crystal	case	theory	remark	E_segr vs the same defect in bulk TiSi2 (<0 = bound) [eV]
diffusion of the Ti self-interstitial along the (101) twin boundary in C54 TiSi2	with a the shortest axis and c the longest	RPBE	not checked against measurements	0.20
diffusion of the interstitial C along the coincidence interface of C54 TiSi2(001) with N-terminated wurtzite AlN(000-1)	matched at 4:9 surface cells, rotated by 0.1°, AlN strained by 2.5% and 1.9%, with a the shortest axis and c the longest	r²SCAN	this method missed its lab check; an idealized interface	-2.37
diffusion of the Ti vacancy along the coincidence interface of C54 TiSi2(001) with two sheets of graphene	matched at 1:4 surface cells, rotated by 0.1°, graphene strained by -2.8% and -3.4%, with a the shortest axis and c the longest	r²SCAN+rVV10	the same calculation in r2SCAN missed its lab check; an idealized interface; may depend on the cell's width	-2.39
diffusion of the interstitial O along the coincidence interface of C54 TiSi2(001) with Si-terminated 3C-SiC(111)	matched at 3:7 surface cells, rotated by 10.7°, SiC strained by 1.6% and 1%, with a the shortest axis and c the longest	PBEsol	the same calculation in r2SCAN missed its lab check; an idealized interface	-2.21